{"formula": "NbWS2Se2", "sg": "No. 8", "case": "2D sheet, 2 layers", "xc": "PBE+D3(BJ)", "mean NN distance [angstrom]": 2.463, "thickness between the outermost atoms [angstrom]": 9.334, "average interlayer spacing [angstrom]": 6.059}
{"formula": "luzonite-type In0.75Ga0.25As", "sg": "No. 215", "case": "neutral indium vacancy (VIn), 32-atom cell, from the pure elements", "xc": "PBE", "remark": "doubtful: it includes the strain energy of another functional's geometry", "defect formation energy [eV]": 2.1}
{"formula": "Y4AsPS3", "sg": "No. 187", "xc": "PBEsol", "K0 [GPa]": 71}
{"formula": "beta-cristobalite SiO2", "sg": "I-42d", "case": "(110) surface, 7.1 Å film", "observed": "SiO2 (phase not stated): electron affinity = 0.9 eV", "xc": "PBEsol", "E_vac − E_CBM [eV]": 4.5}
{"formula": "MgCdHgTe3", "sg": "No. 21", "xc": "r²SCAN", "V/N [Å3/atom]": 35}
{"formula": "VTaO4", "sg": "No. 119", "case": "(100) surface, 3.9 Å film", "xc": "SevenNet-l3i5 (machine-learned potential)", "specific surface energy [J/m²]": 0.6}
{"formula": "ordered ZnSe0.5Te0.5", "sg": "No. 6", "case": "neutral tellurium vacancy (VTe) (site 1 of 3), 24-atom cell", "observed": "undoped ZnSe0.5Te0.5 (alloy, F-43m): band gap = 2.12 eV", "xc": "HSE06@PBE", "theoretical largest energy gap near the Fermi level [eV]": 1.555, "theoretical HOMO-LUMO energy gap ΔEHL [eV]": 1.555}
{"formula": "SnBiSbTe4", "sg": "No. 160", "case": "2D sheet, 2 layers", "xc": "r2SCAN+rVV10", "remark": "doubtful", "ionisation energy [eV]": 5.0}
{"formula": "wurtzite BP", "case": "(10-10) surface, 8.3 Å film", "xc": "PBE", "ionisation energy [eV]": 5.2}
{"formula": "LaAl2Pb2", "sg": "P-3m1", "case": "(10-11) surface, 7.3 Å film", "xc": "LDA", "density of states within about 0.2 eV of the Fermi energy [states/eV per atom]": 0.433}
{"formula": "ordered LiTa0.5Nb0.5O3", "sg": "No. 146", "case": "neutral hydrogen at an interstitial site (H_i), 40-atom cell", "xc": "RPBE", "remark": "doubtful", "net spin magnetization integrated over the cell [Bohr magnetons]": 0.327, "maximum local spin moment [Bohr magnetons]": 0.104}
{"formula": "YOI", "sg": "No. 129", "case": "2D sheet, 1 layer", "xc": "PBEsol", "ionisation energy [eV]": 6.3}
{"formula": "Al4BSb5", "sg": "No. 44", "case": "(100) surface, 6.3 Å film", "xc": "PBEsol", "specific surface energy [J/m²]": 0.7}
{"formula": "tetragonal ZrO2", "case": "(100) surface, 5.4 Å film", "observed": "ZrO2 (tetragonal, P42/nmc): mean surface energy = 0.9 J/m² (nanostructure, surface enthalpy, nanocrystalline samples, area from XRD crystallite size, oxide melt solution calorimetry)", "xc": "PBEsol", "specific surface energy [J/m²]": 1.8}
{"formula": "SnSiO4", "sg": "C2", "xc": "PBE", "static relative permittivity": 5}
{"formula": "HfCoNiSi2", "sg": "I-4m2", "case": "(100) surface, 7.4 Å film", "xc": "AM05", "remark": "doubtful: the cells may differ in a second way, such as a distortion that only some of them made, so their differences needn't come from the stated change", "electron work function [eV]": 4.2}
{"formula": "Zr", "case": "(11-20) film, about 8 Å thick, with Hf for the outermost Zr", "xc": "PBEsol", "electron work function [eV]": 3.2}
{"formula": "ordered Sn0.25Si0.75O2", "sg": "No. 65", "case": "neutral oxygen vacancy (VO) (next to 3 Si), 24-atom cell", "xc": "PBEsol", "average outward breathing displacement of the defect's nearest neighbours [angstrom]": -0.005, "largest displacement of a host atom [angstrom]": 0.124}
{"formula": "VSe2", "sg": "No. 164", "case": "2D sheet, 2 layers", "xc": "r²SCAN", "net magnetization [μ_B/atom]": 0.3}
{"formula": "Sn2GeSe6", "sg": "P-31m", "case": "sheet, 3 layers", "xc": "HSE06@PBE", "theoretical smallest valence-to-conduction band gap at the same k-point [eV]": 1.074}
{"formula": "InAl2PAs2", "sg": "No. 8", "case": "(010) surface, 6.1 Å film", "xc": "HSE06@PBE", "theoretical electronic band gap [eV]": 1.0}
{"formula": "diamond-cubic Ge", "sg": "Fd-3m", "case": "neutral Ge vacancy, 54-atom cell, from the pure elements", "observed": "Ge (diamond cubic, Fd-3m): vacancy formation energy = 2 eV (approximate, charged vacancies, quenching)", "xc": "GFN1-xTB (tight binding)", "defect formation energy [eV]": 0.6}
{"formula": "HfO2", "sg": "Pca21", "case": "(100) surface, 10.4 Å film", "observed": "bulk HfO2 (phase not stated): smallest direct gap = 5.9 eV", "xc": "HSE06@PBE", "remark": "doubtful: a label or description may not fit the structure that was computed", "theoretical smallest valence-to-conduction band gap at the same k-point [eV]": 5.982}
{"formula": "TaW3Si8", "sg": "No. 65", "xc": "PBEsol", "E_f [eV per atom]": -0.5}